Simulation summary

## wurtzite-phase AlN(0001) capacitor with SrO-terminated SrNbO₃(001) top and bottom electrodes shorted together, single-domain ferroelectric 8 cation planes thick, misfit taken up by straining cubic perovskite SrNbO₃, abrupt interfaces
r²SCAN+rVV10 results
remark: this method missed its lab check; the electrode is strained by up to 5.7%; an electrode reconstructed; sensitive to spin; includes any change in the interface's bonding
switching-induced shift of the electron injection barrier (P away from minus toward the electrode): 3.15 eV
Φ_n(P away from electrode) − Φ_n(P toward electrode), scaled to a thick film: 3.63 eV
effective screening length of the electrodes: 0.119 angstrom

## a shorted capacitor of wurtzite Al0.75Sc0.25N (0001) between B-ended TiB2(0001) electrodes, 8 cation planes thick, ordered alloy with zigzag chains of the rarer cation, AlB2-type TiB2 strained to fit the film, abrupt single-domain model
PBEsol with a finer k-mesh on r²SCAN+rVV10 geometries results
remark: the same calculation in r2SCAN+rVV10 missed its lab check; the electrode is strained by up to 6.8%; includes any change in the interface's bonding
switching-induced shift of the electron injection barrier (P away from minus toward the electrode): -1.19 eV

## (0001)-oriented wurtzite-type Al₀.₇₅Sc₀.₂₅N between Zr-terminated ZrB₂(0001) electrodes at zero bias, film thickness: 8 cation planes, alloy order: zigzag minority-cation chains, electrodes: AlB₂-type ZrB₂ strained to the film, interfaces: abrupt, single domain
r²SCAN+rVV10 results
remark: this method missed its lab check; carriers spilled into the film in r2SCAN+rVV10, so barriers and fields reflect a pinned band edge, not the interface; includes any change in the interface's bonding
switching-induced shift of the electron injection barrier (P away from minus toward the electrode): -1.99 eV
Φ_n(P away from electrode) − Φ_n(P toward electrode), scaled to a thick film: -1.79 eV
effective screening length of the electrodes: -0.068 angstrom

## ferroelectric Pca2_1 Hf₀.₅Zr₀.₅O₂(111) film sandwiched between Mo-terminated MoN(0001) electrodes under short-circuit conditions, 6-cation-plane slab with ordered cations, MoN in the NiAs structure epitaxially strained to the slab, atomically abrupt contacts, no domain walls, zero of polarization at cubic fluorite
TASK on r²SCAN+rVV10 geometries results
remark: the same calculation in r2SCAN+rVV10 missed its lab check; the electrode is strained by up to 5.4%; includes any change in the interface's bonding
switching-induced shift of the electron injection barrier (P away from minus toward the electrode): 0.30 eV

## short-circuited W(110)/Pca2_1-Hf₀.₅Zr₀.₅O₂(001)/W(110) heterostructure, 8 cation planes thick, ordered alloy, bcc W strained to fit the film, single domain, polarization counted from cubic fluorite, with Si in place of all the outermost cations at its top interface, at the top electrode
r²SCAN+rVV10 results
remark: this method missed its lab check; an interface reacted; includes any change in the interface's bonding
switching-induced shift of the electron injection barrier (P away from minus toward the electrode): 0.50 eV
Φ_n(P away from electrode) − Φ_n(P toward electrode), scaled to a thick film: 0.50 eV
effective screening length of the electrodes: 0.041 angstrom

## a shorted capacitor of polar (Pca21) HfO2 (001) between Re(0001) electrodes, 8 cation planes thick, hcp Re strained to fit the film, abrupt single-domain model, polarization counted from cubic fluorite
r²SCAN+rVV10 results
remark: this method missed its lab check; the electrode is strained by up to 5.3%; includes any change in the interface's bonding
switching-induced shift of the electron injection barrier (P away from minus toward the electrode): -1.07 eV
Φ_n(P away from electrode) − Φ_n(P toward electrode), scaled to a thick film: -0.87 eV
effective screening length of the electrodes: -0.070 angstrom

## a shorted capacitor of polar (Pca21) Hf0.5Zr0.5O2 (001) between Al(111) electrodes, 8 cation planes thick, ordered alloy, fcc Al strained to fit the film, abrupt single-domain model, polarization counted from cubic fluorite
PBEsol on r²SCAN+rVV10 geometries results
remark: the same calculation in r2SCAN+rVV10 missed its lab check; the electrode is strained by up to 6.9%; includes any change in the interface's bonding
switching-induced shift of the electron injection barrier (P away from minus toward the electrode): -0.02 eV

## a shorted capacitor of polar (Pca21) Hf0.5Zr0.5O2 (001) between Mo(110) electrodes, 8 cation planes thick, ordered alloy, bcc Mo strained to fit the film, abrupt single-domain model, polarization counted from cubic fluorite, with 1/6 O removed for each outermost cation at its top interface, at the bottom electrode
TASK on r²SCAN+rVV10 geometries results
remark: the same calculation in r2SCAN+rVV10 missed its lab check; includes any change in the interface's bonding
switching-induced shift of the electron injection barrier (P away from minus toward the electrode): 0.23 eV